Calculated properties

HSE06 hybrid DFT run on Sr2La2CoTe2O12 (R-3, No. 148) finished: isotropic shear modulus μ (Hill approximation) = 55.31 GPa, aggregate Young's modulus Y (VRH) = 142.1 GPa, elastic modulus C11 = 210.1 GPa, elastic modulus C12 = 96.20 GPa, elastic modulus C13 = 56.78 GPa, elastic modulus C33 = 166.8 GPa
HSE06 hybrid DFT run on Ti3C2Si (P63/mmc), Zr substituting for Ti (3-fold site), 1 in 24 (remark: doubtful: it includes the strain energy of another functional's geometry) finished: substitution energy E_sub = 0.4 eV
r2SCAN meta-GGA run on luzonite Cu3AsS4, Mo substitutional on As, site fraction 1/4 finished: lattice parameter a = 5.270 Å, cell length c = 10.47 Å, avg. dopant–NN distance (4 neighbors) = 2.251 Å, change in average atomic volume = 0.401 %
r2SCAN meta-GGA run on CdHg2SSe2 (Cmc21) finished: volume per atom = 28 A^3/atom
SCAN run on CuAuAl2Se4 (I-4, No. 82) (remark: doubtful: the cell and its end members may not have kept one structure) finished: formation energy referenced to the I-42d phases of CuAlSe2 and AuAlSe2 = 0.556 meV atom⁻¹
HSE06 hybrid DFT run on Fe3B(010) surface (Pnma, No. 62), 13.0 Å thick film (remark: doubtful: it includes the strain energy of another functional's geometry) finished: specific surface energy = 2.4 J/m²
SevenNet-0 (machine-learned potential) run on Mg8YAg4 (C2/m, No. 12), neutral Mg on the Ag site, 26-atom host supercell, chemical potentials taken from the elemental phases finished: ΔE_f = 0.5 eV
HSE06 hybrid DFT run on RbAlS2 (C2/c, No. 15) finished: median optical transition energy = 8.540 eV